Relaxed structures from a DFT study of NiGe (Pnma); MnP-type structure, axes b < a < c, in shear on (101) along [010]

They can include metastable forms, forms that only their symmetry keeps from distorting, and reference structures, such as a clean host or a free molecule. Many lattices were held, and may come from another functional.

The crystal (NiGe), relaxed in r2SCAN with its shear strain held at 1.4% and its other strains free:
{"group": "P-1", "cell": {"a": 3.453, "b": 5.311, "c": 5.796, "alpha": 89.99, "beta": 89.35, "gamma": 89.51}, "sites": [["Ge", "2i", 0.2483, 0.6902, 0.9138], ["Ge", "2i", 0.2516, 0.1902, 0.5862], ["Ni", "2i", 0.249, 0.5053, 0.3079], ["Ni", "2i", 0.2508, 0.0053, 0.1921]]}

The crystal (NiGe), relaxed in r2SCAN with its shear strain held at 3.5% and its other strains free:
{"group": "P-1", "cell": {"a": 3.453, "b": 5.31, "c": 5.807, "alpha": 89.93, "beta": 88.36, "gamma": 88.78}, "sites": [["Ge", "2i", 0.2456, 0.6907, 0.9143], ["Ge", "2i", 0.2541, 0.1906, 0.586], ["Ni", "2i", 0.2478, 0.5051, 0.3073], ["Ni", "2i", 0.2521, 0.0051, 0.1926]]}

The crystal (NiGe), relaxed in r2SCAN with its shear strain held at 7% and its other strains free:
{"group": "P-1", "cell": {"a": 3.451, "b": 5.297, "c": 5.863, "alpha": 89.75, "beta": 86.59, "gamma": 87.71}, "sites": [["Ge", "2i", 0.2409, 0.693, 0.9164], ["Ge", "2i", 0.2586, 0.1924, 0.5847], ["Ni", "2i", 0.2443, 0.5045, 0.3046], ["Ni", "2i", 0.256, 0.0047, 0.1952]]}

The crystal (NiGe), relaxed in r2SCAN with its shear strain held at 10.5% and its other strains free:
{"group": "P-1", "cell": {"a": 3.441, "b": 5.236, "c": 6.015, "alpha": 89.52, "beta": 84.27, "gamma": 87.25}, "sites": [["Ge", "2i", 0.2331, 0.6997, 0.9208], ["Ge", "2i", 0.2663, 0.1978, 0.5804], ["Ni", "2i", 0.2345, 0.5027, 0.2964], ["Ni", "2i", 0.2661, 0.0037, 0.2024]]}

The crystal (NiGe), relaxed in r2SCAN with its shear strain held at 8.75% and its other strains free:
{"group": "P-1", "cell": {"a": 3.443, "b": 5.281, "c": 5.92, "alpha": 89.63, "beta": 85.53, "gamma": 87.37}, "sites": [["Ge", "2i", 0.238, 0.6953, 0.9183], ["Ge", "2i", 0.2616, 0.1941, 0.5831], ["Ni", "2i", 0.2399, 0.5037, 0.3018], ["Ni", "2i", 0.2606, 0.0043, 0.1976]]}

The crystal (NiGe), relaxed in r2SCAN with its shear strain held at 14% and its other strains free:
{"group": "P-1", "cell": {"a": 3.488, "b": 5.117, "c": 6.147, "alpha": 89.33, "beta": 81.89, "gamma": 86.86}, "sites": [["Ge", "2i", 0.2205, 0.7101, 0.9227], ["Ge", "2i", 0.2785, 0.2076, 0.5783], ["Ni", "2i", 0.2281, 0.5009, 0.2861], ["Ni", "2i", 0.2736, 0.0024, 0.2114]]}

The crystal (NiGe), relaxed in r2SCAN with its shear strain held at 12.25% and its other strains free:
{"group": "P-1", "cell": {"a": 3.466, "b": 5.163, "c": 6.099, "alpha": 89.43, "beta": 82.99, "gamma": 87.15}, "sites": [["Ge", "2i", 0.2267, 0.7059, 0.922], ["Ge", "2i", 0.2724, 0.2036, 0.5789], ["Ni", "2i", 0.2304, 0.5017, 0.2897], ["Ni", "2i", 0.2711, 0.0029, 0.2083]]}

The crystal (NiGe), relaxed in r2SCAN with its shear strain held at 11.37% and its other strains free:
{"group": "P-1", "cell": {"a": 3.453, "b": 5.199, "c": 6.059, "alpha": 89.49, "beta": 83.61, "gamma": 87.21}, "sites": [["Ge", "2i", 0.2298, 0.7027, 0.9215], ["Ge", "2i", 0.2695, 0.2006, 0.5796], ["Ni", "2i", 0.2324, 0.5022, 0.2931], ["Ni", "2i", 0.2684, 0.0033, 0.2054]]}

The crystal (NiGe), relaxed in r2SCAN with its shear strain held at 17.5% and its other strains free:
{"group": "P-1", "cell": {"a": 3.546, "b": 5.039, "c": 6.201, "alpha": 89.09, "beta": 79.96, "gamma": 85.99}, "sites": [["Ge", "2i", 0.2093, 0.7186, 0.9232], ["Ge", "2i", 0.2904, 0.2159, 0.5783], ["Ni", "2i", 0.2293, 0.5008, 0.28], ["Ni", "2i", 0.2744, 0.0021, 0.217]]}

The crystal (NiGe), relaxed in r2SCAN with its shear strain held at 21% and its other strains free:
{"group": "P-1", "cell": {"a": 3.63, "b": 4.977, "c": 6.194, "alpha": 88.96, "beta": 77.86, "gamma": 85.17}, "sites": [["Ge", "2i", 0.1967, 0.7288, 0.9217], ["Ge", "2i", 0.305, 0.2276, 0.5801], ["Ni", "2i", 0.2332, 0.5011, 0.273], ["Ni", "2i", 0.2718, 0.002, 0.224]]}

The crystal (NiGe), relaxed in r2SCAN with its shear strain held at 24.5% and its other strains free:
{"group": "P-1", "cell": {"a": 3.769, "b": 4.943, "c": 6.045, "alpha": 88.95, "beta": 74.73, "gamma": 85.03}, "sites": [["Ge", "2i", 0.183, 0.7498, 0.9137], ["Ge", "2i", 0.3166, 0.2489, 0.5864], ["Ni", "2i", 0.2495, 0.5002, 0.251], ["Ni", "2i", 0.252, 0.0003, 0.2484]]}

The crystal (NiGe), relaxed in r2SCAN with its shear strain held at 22.75% and its other strains free:
{"group": "P-1", "cell": {"a": 3.76, "b": 4.933, "c": 6.049, "alpha": 89.17, "beta": 75.66, "gamma": 85.58}, "sites": [["Ge", "2i", 0.1866, 0.7485, 0.9127], ["Ge", "2i", 0.3129, 0.2479, 0.5874], ["Ni", "2i", 0.2488, 0.5004, 0.2521], ["Ni", "2i", 0.2532, 0.0004, 0.247]]}

The crystal (NiGe), relaxed in r2SCAN with its shear strain held at 21.88% and its other strains free:
{"group": "P-1", "cell": {"a": 3.651, "b": 4.97, "c": 6.184, "alpha": 88.94, "beta": 77.33, "gamma": 84.96}, "sites": [["Ge", "2i", 0.1938, 0.7314, 0.9213], ["Ge", "2i", 0.3084, 0.2305, 0.5806], ["Ni", "2i", 0.2347, 0.5012, 0.2711], ["Ni", "2i", 0.2705, 0.0021, 0.226]]}

The crystal (NiGe), relaxed in r2SCAN with its shear strain held at 21.44% and its other strains free:
{"group": "P-1", "cell": {"a": 3.659, "b": 4.963, "c": 6.172, "alpha": 89.0, "beta": 77.47, "gamma": 85.15}, "sites": [["Ge", "2i", 0.1941, 0.7321, 0.9203], ["Ge", "2i", 0.307, 0.231, 0.5813], ["Ni", "2i", 0.2357, 0.5013, 0.2698], ["Ni", "2i", 0.2697, 0.0021, 0.2271]]}

The crystal (NiGe), relaxed in r2SCAN with its shear strain held at 19.9% and its other strains free:
{"group": "P-1", "cell": {"a": 3.594, "b": 5.0, "c": 6.207, "alpha": 88.95, "beta": 78.59, "gamma": 85.39}, "sites": [["Ge", "2i", 0.2018, 0.7246, 0.9227], ["Ge", "2i", 0.3009, 0.223, 0.5791], ["Ni", "2i", 0.2306, 0.5011, 0.276], ["Ni", "2i", 0.2725, 0.0024, 0.221]]}

The crystal (NiGe), relaxed in r2SCAN with its shear strain held at 20.58% and its other strains free:
{"group": "P-1", "cell": {"a": 3.611, "b": 4.991, "c": 6.203, "alpha": 88.94, "beta": 78.17, "gamma": 85.24}, "sites": [["Ge", "2i", 0.1985, 0.727, 0.9223], ["Ge", "2i", 0.3028, 0.2253, 0.5795], ["Ni", "2i", 0.2323, 0.5009, 0.2742], ["Ni", "2i", 0.2726, 0.002, 0.2225]]}

The crystal (NiGe), relaxed in PBEsol with its shear strain held at 1.4% and its other strains free:
{"group": "P-1", "cell": {"a": 3.452, "b": 5.314, "c": 5.73, "alpha": 89.99, "beta": 89.35, "gamma": 89.5}, "sites": [["Ge", "2i", 0.2481, 0.6886, 0.911], ["Ge", "2i", 0.2516, 0.1886, 0.5891], ["Ni", "2i", 0.2495, 0.5071, 0.3111], ["Ni", "2i", 0.2506, 0.0071, 0.1889]]}

The crystal (NiGe), relaxed in PBEsol with its shear strain held at 3.5% and its other strains free:
{"group": "P-1", "cell": {"a": 3.451, "b": 5.315, "c": 5.739, "alpha": 89.94, "beta": 88.38, "gamma": 88.77}, "sites": [["Ge", "2i", 0.2452, 0.6889, 0.9115], ["Ge", "2i", 0.2538, 0.1889, 0.5888], ["Ni", "2i", 0.2486, 0.5069, 0.3107], ["Ni", "2i", 0.252, 0.0069, 0.1893]]}

The crystal (NiGe), relaxed in PBEsol with its shear strain held at 7% and its other strains free:
{"group": "P-1", "cell": {"a": 3.447, "b": 5.312, "c": 5.78, "alpha": 89.77, "beta": 86.66, "gamma": 87.65}, "sites": [["Ge", "2i", 0.24, 0.6904, 0.9134], ["Ge", "2i", 0.2581, 0.19, 0.5877], ["Ni", "2i", 0.2465, 0.5063, 0.3091], ["Ni", "2i", 0.2552, 0.0063, 0.1909]]}

The crystal (NiGe), relaxed in PBEsol with its shear strain held at 8.75% and its other strains free:
{"group": "P-1", "cell": {"a": 3.437, "b": 5.308, "c": 5.828, "alpha": 89.64, "beta": 85.71, "gamma": 87.21}, "sites": [["Ge", "2i", 0.2368, 0.6922, 0.9155], ["Ge", "2i", 0.2606, 0.1914, 0.5863], ["Ni", "2i", 0.2448, 0.5056, 0.3072], ["Ni", "2i", 0.2586, 0.0058, 0.1927]]}

The crystal (NiGe), relaxed in PBEsol with its shear strain held at 9.63% and its other strains free:
{"group": "P-1", "cell": {"a": 3.429, "b": 5.298, "c": 5.871, "alpha": 89.59, "beta": 85.12, "gamma": 87.1}, "sites": [["Ge", "2i", 0.2347, 0.6939, 0.9169], ["Ge", "2i", 0.2625, 0.1927, 0.5849], ["Ni", "2i", 0.2422, 0.5048, 0.3052], ["Ni", "2i", 0.2611, 0.0052, 0.1945]]}

The crystal (NiGe), relaxed in PBEsol with its shear strain held at 14% and its other strains free:
{"group": "P-1", "cell": {"a": 3.471, "b": 5.121, "c": 6.1, "alpha": 89.39, "beta": 81.79, "gamma": 87.03}, "sites": [["Ge", "2i", 0.2186, 0.7082, 0.9215], ["Ge", "2i", 0.2787, 0.206, 0.5798], ["Ni", "2i", 0.2301, 0.5017, 0.2894], ["Ni", "2i", 0.2744, 0.0029, 0.2084]]}

The crystal (NiGe), relaxed in PBEsol with its shear strain held at 12.25% and its other strains free:
{"group": "P-1", "cell": {"a": 3.442, "b": 5.193, "c": 6.03, "alpha": 89.45, "beta": 83.07, "gamma": 87.11}, "sites": [["Ge", "2i", 0.226, 0.7021, 0.9205], ["Ge", "2i", 0.2709, 0.2, 0.5811], ["Ni", "2i", 0.2332, 0.5024, 0.2953], ["Ni", "2i", 0.2707, 0.0036, 0.2032]]}

The crystal (NiGe), relaxed in PBEsol with its shear strain held at 11.81% and its other strains free:
{"group": "P-1", "cell": {"a": 3.438, "b": 5.209, "c": 6.011, "alpha": 89.47, "beta": 83.38, "gamma": 87.15}, "sites": [["Ge", "2i", 0.2275, 0.701, 0.9202], ["Ge", "2i", 0.2699, 0.1991, 0.5814], ["Ni", "2i", 0.234, 0.5027, 0.2964], ["Ni", "2i", 0.2693, 0.0037, 0.2022]]}

The crystal (NiGe), relaxed in PBEsol with its shear strain held at 11.37% and its other strains free:
{"group": "P-1", "cell": {"a": 3.429, "b": 5.243, "c": 5.97, "alpha": 89.48, "beta": 83.82, "gamma": 87.04}, "sites": [["Ge", "2i", 0.2297, 0.6986, 0.9195], ["Ge", "2i", 0.2675, 0.1967, 0.5823], ["Ni", "2i", 0.2364, 0.5032, 0.2994], ["Ni", "2i", 0.2672, 0.0042, 0.1995]]}

The crystal (NiGe), relaxed in PBEsol with its shear strain held at 10.5% and its other strains free:
{"group": "P-1", "cell": {"a": 3.424, "b": 5.277, "c": 5.922, "alpha": 89.53, "beta": 84.48, "gamma": 87.06}, "sites": [["Ge", "2i", 0.2325, 0.6961, 0.9185], ["Ge", "2i", 0.265, 0.1945, 0.5834], ["Ni", "2i", 0.2394, 0.504, 0.3025], ["Ni", "2i", 0.2641, 0.0048, 0.1969]]}

The crystal (NiGe), relaxed in RPBE with its shear strain held at 1.4% and its other strains free:
{"group": "P-1", "cell": {"a": 3.527, "b": 5.436, "c": 5.889, "alpha": 89.99, "beta": 89.36, "gamma": 89.5}, "sites": [["Ge", "2i", 0.2481, 0.6896, 0.9119], ["Ge", "2i", 0.2515, 0.1896, 0.5881], ["Ni", "2i", 0.2493, 0.5055, 0.3096], ["Ni", "2i", 0.2508, 0.0055, 0.1905]]}

The crystal (NiGe), relaxed in RPBE with its shear strain held at 3.5% and its other strains free:
{"group": "P-1", "cell": {"a": 3.524, "b": 5.437, "c": 5.902, "alpha": 89.93, "beta": 88.38, "gamma": 88.77}, "sites": [["Ge", "2i", 0.2454, 0.6901, 0.9126], ["Ge", "2i", 0.2538, 0.19, 0.5877], ["Ni", "2i", 0.248, 0.5053, 0.309], ["Ni", "2i", 0.2522, 0.0053, 0.191]]}

The crystal (NiGe), relaxed in RPBE with its shear strain held at 7% and its other strains free:
{"group": "P-1", "cell": {"a": 3.511, "b": 5.438, "c": 5.96, "alpha": 89.75, "beta": 86.64, "gamma": 87.68}, "sites": [["Ge", "2i", 0.2405, 0.692, 0.9152], ["Ge", "2i", 0.2581, 0.1914, 0.5859], ["Ni", "2i", 0.245, 0.5045, 0.307], ["Ni", "2i", 0.2559, 0.0045, 0.1929]]}

The crystal (NiGe), relaxed in RPBE with its shear strain held at 14% and its other strains free:
{"group": "P-1", "cell": {"a": 3.53, "b": 5.272, "c": 6.254, "alpha": 89.3, "beta": 81.98, "gamma": 86.82}, "sites": [["Ge", "2i", 0.2206, 0.7079, 0.9229], ["Ge", "2i", 0.2767, 0.2052, 0.5785], ["Ni", "2i", 0.2287, 0.5001, 0.2892], ["Ni", "2i", 0.274, 0.0015, 0.2084]]}

The crystal (NiGe), relaxed in RPBE with its shear strain held at 8.75% and its other strains free:
{"group": "P-1", "cell": {"a": 3.497, "b": 5.434, "c": 6.015, "alpha": 89.62, "beta": 85.65, "gamma": 87.27}, "sites": [["Ge", "2i", 0.2375, 0.6939, 0.9174], ["Ge", "2i", 0.2609, 0.1929, 0.5841], ["Ni", "2i", 0.2421, 0.5036, 0.3047], ["Ni", "2i", 0.2593, 0.0039, 0.1949]]}

The crystal (NiGe), relaxed in RPBE with its shear strain held at 11.9% and its other strains free:
{"group": "P-1", "cell": {"a": 3.506, "b": 5.348, "c": 6.166, "alpha": 89.42, "beta": 83.46, "gamma": 86.98}, "sites": [["Ge", "2i", 0.2289, 0.7014, 0.9211], ["Ge", "2i", 0.2688, 0.1991, 0.5804], ["Ni", "2i", 0.2331, 0.5012, 0.2958], ["Ni", "2i", 0.2689, 0.0025, 0.2027]]}

The crystal (NiGe), relaxed in RPBE with its shear strain held at 10.5% and its other strains free:
{"group": "P-1", "cell": {"a": 3.494, "b": 5.407, "c": 6.081, "alpha": 89.49, "beta": 84.54, "gamma": 87.0}, "sites": [["Ge", "2i", 0.2338, 0.6968, 0.9194], ["Ge", "2i", 0.2646, 0.1952, 0.5824], ["Ni", "2i", 0.2379, 0.5024, 0.3013], ["Ni", "2i", 0.2635, 0.0033, 0.1979]]}
